rock-salt InN (space group Fm-3m), ε_biax = -0.75% in the (001) plane by LDA => E_strain 1.541 meV/atom, half-trace of the in-plane stress tensor (compression negative) -2.506 GPa
S4SnTi, two-dimensional structure, biaxial in-plane strain ε = +1.2% by PET-MAD-S 1.6 (machine-learned potential) => E_strain 2.979 meV/atom, mean in-plane stress (σ_xx + σ_yy)/2 (negative in compression) 1.060 N/m
ordered Sn0.5Ge0.5O2, two-dimensional structure, uniaxial strain of -0.8% parallel to the shortest primitive vector by PBEsol => E_strain 0.813 meV/atom, 2D uniaxial stress σ (positive in tension) -1.115 N/m
GeMg2O2S2 (space group Cm), ε_biax = +1.2% in the (001) plane by MACE-MPA-0 (machine-learned potential) => E_strain 1.669 meV/atom, half-trace of the in-plane stress tensor (compression negative) 1.389 GPa